DFT results

With r2SCAN, we obtain for La6AgAl [I4/mmm] a resistivity times mean free path along worst axis of 24.7 ×10⁻¹⁶ Ω m². Calculations on Hf2PtGe2 [C2/m] with r2SCAN yield a resistivity times mean free path along worst axis of 40.5 ×10⁻¹⁶ Ω m². Calculations on hexagonal Sc-In-Al compound ScInAl [P-6m2] with r2SCAN yield a resistivity times mean free path along worst axis of 23.9 ×10⁻¹⁶ Ω m². Calculations on Ba3Sr3ZnIn2 [P-62m] with r2SCAN yield a resistivity times mean free path along worst axis of 53.6 ×10⁻¹⁶ Ω m² and a spin polarisation of current of -2 %. Calculations on Ti2Se [Pnma] with r2SCAN yield a resistivity times mean free path along worst axis of 43.3 ×10⁻¹⁶ Ω m². With r2SCAN, we obtain for orthorhombic Y-Ni-Al compound Y3Ni2Al9 [Immm] a resistivity times mean free path along worst axis of 35.1 ×10⁻¹⁶ Ω m². Calculations on MnPtAu2 [P4/mmm] with r2SCAN yield a resistivity times mean free path along worst axis of 31.2 ×10⁻¹⁶ Ω m². Calculations on tetragonal In-Ga-Al compound In2Ga2Al [P4/mbm] with r2SCAN yield a resistivity times mean free path along worst axis of 9.09 ×10⁻¹⁶ Ω m². With r2SCAN, we obtain for orthorhombic Fe-Ni-Zn compound Fe6Ni5Zn [Cmmm] a resistivity times mean free path along worst axis of 12.1 ×10⁻¹⁶ Ω m² and a spin polarisation of current of 57 %. Calculations on tetragonal Cs8Au5At [I-4] with r2SCAN yield a resistivity times mean free path along worst axis of 88.5 ×10⁻¹⁶ Ω m². With r2SCAN, we obtain for monoclinic Yb3Ga4Ge6 (ytterbium gallium germanide) [C2/m] a resistivity times mean free path along worst axis of 188 ×10⁻¹⁶ Ω m². With r2SCAN, we obtain for monoclinic Ti-Au-In compound Ti4Au2In5 [P2/m] a resistivity times mean free path along worst axis of 59.9 ×10⁻¹⁶ Ω m². Calculations on orthorhombic Y-Rh-Zn compound Y3RhZn2 [Cmmm] with r2SCAN yield a resistivity times mean free path along worst axis of 21.3 ×10⁻¹⁶ Ω m². Calculations on monoclinic Sr2NiPtO6 (strontium nickel platinum oxide) [P21/c] with r2SCAN+U yield a resistivity times mean free path along worst axis of 79.4 ×10⁻¹⁶ Ω m² and a spin polarisation of current of -100 %. With r2SCAN, we obtain for tetragonal Ba2ZnAl4Ge3 (barium zinc aluminum germanide) [P-4m2] a resistivity times mean free path along worst axis of 140 ×10⁻¹⁶ Ω m². Calculations on Ba2AgAu4Ga3 [P-4m2] with r2SCAN yield a resistivity times mean free path along worst axis of 27.7 ×10⁻¹⁶ Ω m². Calculations on La6CuTe5 [C2/m] with r2SCAN+rVV10 yield a resistivity times mean free path along worst axis of 44.0 ×10⁻¹⁶ Ω m². With r2SCAN, we obtain for Mn2Zn6Ga [Fmmm] a resistivity times mean free path along worst axis of 17.2 ×10⁻¹⁶ Ω m². With r2SCAN, we obtain for tetragonal YSc2AuN (yttrium scandium gold nitride) [P4/mmm] a resistivity times mean free path along worst axis of 36.1 ×10⁻¹⁶ Ω m² and a spin polarisation of current of -43 %. Calculations on rhombohedral LiMn3Br8 (lithium manganese bromide) [R-3m] with r2SCAN+U+rVV10 yield a resistivity times mean free path along worst axis of 75.5 ×10⁻¹⁶ Ω m² and a spin polarisation of current of 100 %. Calculations on orthorhombic Ca-Ag-Al compound Ca3Ag3Al8 [Immm] with r2SCAN yield a resistivity times mean free path along worst axis of 24.4 ×10⁻¹⁶ Ω m². With r2SCAN, we obtain for orthorhombic Zr2Ru5Si3 (zirconium ruthenium silicide) [Cmc21] a resistivity times mean free path along worst axis of 48.4 ×10⁻¹⁶ Ω m². Calculations on tetragonal SrAg2Ge2 (strontium silver germanide) [I4/mmm] with r2SCAN yield a resistivity times mean free path along worst axis of 18.5 ×10⁻¹⁶ Ω m². Calculations on orthorhombic Ba2Ge3 (barium germanide) [Imm2] with r2SCAN yield a resistivity times mean free path along worst axis of 104 ×10⁻¹⁶ Ω m².